Simulation summary

## Cu3Sr2O5 [Cmmm]
DFT-PBEsol results
volume: 12.9 Å³ per atom